Computed values

crystal, space group, lab value, functional, remark, result
Dy3ScS6, Ia-3, -, HSE, 4f levels left out, calculated least direct gap 2.99 eV; calculated band gap with spin-orbit coupling 2.94 eV
InNHF, P21, -, HSE06+D3, -, calculated least direct gap 2.47 eV; density 5.26 g/cm³
K2MgSiS4, C2, -, HSE, -, calculated least direct gap 4.36 eV
stannite Cu2CdSiTe4, I-42m, "density 5.8811 g/cm³ (tetragonal, calculated from X-ray cell)", HSEsol, -, calculated least direct gap 1.34 eV; density 5.93 g/cm³; energy above competing phases -13 meV/atom